| Compound | Symmetry | System | Method | Remark | Result |
|---|---|---|---|---|---|
| CaSc₂O₄ | Fd-3m, cubic | Sc-site Co (Co_Sc), growth conditions giving the lowest defect formation energy | r2SCAN with HSE06 band edges | further charges may be stable | formation energy at the VBM for charge state +3 -0.94 eV |
| Pnnm FeSe2(101) on P31c Ge3N4(10-10) | - | - | r2SCAN+rVV10 with HSE06 band edges | - | valence band discontinuity ΔEv (positive if higher in FeSe₂) 0.18 eV; conduction band discontinuity ΔEc (positive if higher in FeSe₂) -2.09 eV |
| Hf₇ZrO₁₆ | P-1, triclinic | O-site N (N_O), Wyckoff position 2i (0.39, 0.85, 0.98), at the chemical potential limit that most favours the defect | r2SCAN with HSE06 band edges | further charges may be stable | defect formation enthalpy with the Fermi energy at midgap 1.19 eV |
| KScH2As2O8 | C2/c | at 300 K | r2SCAN | - | heat-capacity-weighted anharmonic phonon linewidth as a percentage of frequency 4.0 |
| BaAu₂Ga | Pnma, orthorhombic | 197Au Mössbauer resonance | r2SCAN | - | quadrupole splitting (QS) at the Au site -3.60 mm/s; Vzz(Au) -31.5 ×10²¹ V/m²; electric field gradient asymmetry η at the gold nucleus 0.70 |
| Na₆Ge₂S₇ | C2/c, monoclinic | p-type conduction | r2SCAN + spin-orbit coupling | The holes are so heavy that they may hop rather than move in bands, which the calculation assumes | (PF/τ)_max (300 K) 6.7 ×10¹⁰ W/(m K² s); (PF/τ)_max (600 K) 9.6 ×10¹⁰ W/(m K² s) |
| Y3PdPt2 | Cmmm | - | r2SCAN | - | Vzz(Pt) -1.34 ×10²¹ V/m²; electric field gradient asymmetry η at the platinum nucleus 0.49 |
| Cmcm Hf3AlN(001) on I4mm Pb2ZrTiO6(100) [perovskite (110)] | - | - | r2SCAN+rVV10 with HSE06 band edges | this method failed a lab check: a barrier's change between two metals on one substrate | ΦBn 0.13 eV |
| sodalite-type Na₄Ga₃Ge₃O₁₂(BH₄) | - | T = 300 K | r2SCAN | - | percentage contribution of four-phonon processes to the scattering of heat-carrying phonons 9; percent of lattice heat conduction due to interband phonon tunneling 13 |
| MgPtAl₃ | Pnma, orthorhombic | - | r2SCAN | - | Vzz(Pt) -11.6 ×10²¹ V/m²; electric field gradient asymmetry η at the platinum nucleus 0.90 |
| SrBSe₃ | P2₁/c, monoclinic | - | r2SCAN+rVV10 shifted to the HSE06 gap | - | direct-transition absorption coefficient α(589 nm) 4.6 per μm; ideal solar cell efficiency η (thickness L = 0.5 μm, direct absorption) 22.4 % |
| CaNi4Ag | F-43m | - | r2SCAN | - | spin-wave stiffness 412 meV Å²; A_exch 3.7 pJ/m |
| In₃Sn | P4/mmm, tetragonal | - | r2SCAN | - | energy above the convex hull 73 meV atom⁻¹ |
| Co₂MnGe | P4/mmm, tetragonal | - | r2SCAN + spin-orbit coupling | - | mL(Co) with spins along the c direction 0.022 μB; mL(Mn) with spins along the c direction 0.016 μB; mL(Co) with spins along the a direction 0.024 μB; mL(Mn) with spins along the a direction 0.017 μB |
| Sr₂IrZn | R3m, rhombohedral | 193Ir Mössbauer resonance | r2SCAN+rVV10 | - | quadrupole splitting (QS) at the Ir site 2.14 mm/s; Vzz(Ir) 13.9 ×10²¹ V/m²; electric field gradient asymmetry η at the iridium nucleus 0.00 |
| La₅Pt₂Sb | I4/mcm, tetragonal | - | r2SCAN | - | Vzz(Pt) 2.93 ×10²¹ V/m²; electric field gradient asymmetry η at the platinum nucleus 0.54 |